Calculated properties

According to ωB97M-V/SMD//B3LYP-D4 with 12 explicit outer waters plus a DLPNO-CCSD(T) correction found without them, [Zr(C₂H₃O₂)(OH)(H₂O)₅]²⁺ + C₂H₄O₂ = [Zr(C₂H₃O₂)₂(H₂O)₄]²⁺ + 2 H₂O (aqueous) (ligand, in any protonation state: acetate) (remark: not checked against measurements, and ωB97M-V/SMD's mean absolute error on binding constants is 2.5 log units) has a base-10 logarithm of the equilibrium constant at 25 °C of 2.4.
According to ωB97M-V/SMD//B3LYP-D4 with 12 explicit outer waters, the aqueous equilibrium [Ge(OH)5]⁻ + C6H6O3 ⇌ [Ge(C6H5O3)(OH)4]⁻ + H2O (ligand, in any protonation state: maltolate) (remark: not checked against measurements, and ωB97M-V/SMD's mean absolute error on binding constants is 2.5 log units) has a base-10 logarithm of the equilibrium constant at 25 °C of 8.9 and a standard molar Gibbs energy of reaction at 25 °C of -50.5 kJ mol⁻¹.
At the DLPNO-CCSD(T)/CBS//B3LYP-D4 plus ωB97M-V/SMD solvation with no outer waters level, Sn(C₂O₄)(OH)₂(H₂O)₂ + C₂H₂O₄ = Sn(C₂O₄)₂(H₂O)₂ + 2 H₂O (aqueous) (ligand, in any protonation state: oxalate) (remark: not checked against measurements, and ωB97M-V/SMD's mean absolute error on binding constants is 9.3 log units) shows a base-10 logarithm of the equilibrium constant at 25 °C of 3.1.
At the ωB97M-V/SMD//B3LYP-D4 with no outer waters level, the substitution step from [Ge(OH)₄] + C₉H₇NO to [Ge(C₉H₆NO)(OH)₃] + H₂O in water (ligand, in any protonation state: 8-hydroxyquinolinate) (remark: not checked against measurements, and ωB97M-V/SMD's mean absolute error on binding constants is 9.3 log units) shows a base-10 logarithm of the equilibrium constant at 25 °C of 1.4 and a standard molar Gibbs energy of reaction at 25 °C of -8.1 kJ mol⁻¹.
At the PBE0-D3(BJ)/SMD//B3LYP-D4 with no outer waters level, the substitution step from [Zr(OH)₄(H₂O)₂] + C₆H₆O to [Zr(C₆H₅O)(OH)₃(H₂O)₂] + H₂O in water (ligand, in any protonation state: phenolate) (remark: not checked against measurements, and ωB97M-V/SMD's mean absolute error on binding constants is 9.3 log units) shows a base-10 logarithm of the equilibrium constant at 25 °C of 2.7.
At the PBE0-D3(BJ)/SMD//B3LYP-D4 with 12 explicit outer waters level, the aqueous equilibrium [Hf(OH)4(H2O)2] + C3H7NO3 ⇌ [Hf(C3H6NO3)(OH)3(H2O)] + 2 H2O (ligand, in any protonation state: L-serinate) (remark: not checked against measurements, and ωB97M-V/SMD's mean absolute error on binding constants is 2.5 log units) shows a base-10 logarithm of the equilibrium constant at 25 °C of 5.7.
At the ωB97M-V/SMD//B3LYP-D4 with no outer waters level, aqueous [TaO(OH)₄(H₂O)]⁻ + C₇H₆O₃ ⇌ [TaO(C₇H₄O₃)(OH)₂(H₂O)]⁻ + 2 H₂O (ligand, in any protonation state: salicylate) (remark: not checked against measurements, and ωB97M-V/SMD's mean absolute error on binding constants is 9.3 log units) shows a base-10 logarithm of the equilibrium constant at 25 °C of 9.8 and a standard molar Gibbs energy of reaction at 25 °C of -55.7 kJ mol⁻¹.
According to ωB97M-V/SMD//B3LYP-D4 with 12 explicit outer waters, the aqueous equilibrium [Ge(OH)6]²⁻ + C2H5NO2 ⇌ [Ge(C2H3NO2)(OH)4]²⁻ + 2 H2O (ligand, in any protonation state: acetohydroxamate) (remark: not checked against measurements, and ωB97M-V/SMD's mean absolute error on binding constants is 2.5 log units) has a base-10 logarithm of the equilibrium constant at 25 °C of 7.0 and a standard molar Gibbs energy of reaction at 25 °C of -39.7 kJ mol⁻¹.
According to ωB97M-V/SMD//B3LYP-D4 with 12 explicit outer waters, [Hf(OH)₂(H₂O)₆]²⁺ + C₁₀H₁₆N₂O₈ = [Hf(C₁₀H₁₄N₂O₈)(H₂O)₂]²⁺ + 6 H₂O (aqueous) (ligand, in any protonation state: ethylenediaminetetraacetate) (remark: not checked against measurements, and ωB97M-V/SMD's mean absolute error on binding constants is 2.5 log units) has a base-10 logarithm of the equilibrium constant at 25 °C of 15.6 and a standard molar Gibbs energy of reaction at 25 °C of -89.2 kJ mol⁻¹.
At the ωB97M-V/SMD//B3LYP-D4 with 12 explicit outer waters plus a DLPNO-CCSD(T) correction found without them level, the aqueous-phase ligand substitution step [Sn(OH)₆]²⁻ + C₂H₅NO₂ ⇄ [Sn(C₂H₄NO₂)(OH)₅]²⁻ + H₂O (ligand, in any protonation state: glycinate) (remark: not checked against measurements, and ωB97M-V/SMD's mean absolute error on binding constants is 2.5 log units) shows a base-10 logarithm of the equilibrium constant at 25 °C of 1.1.